DFT results

- Y4S3O4 in Amm2: SevenNet-l3i5 (machine-learned potential) E_f -2.85 eV per atom